TPSS predicts that CHfNZr [P2/m] (P2/m order with 67% unlike pairs) (remark: doubtful: it includes the strain energy of another functional's geometry) has an energy relative to the P2/m order with 25% unlike pairs of 4.313 meV/atom.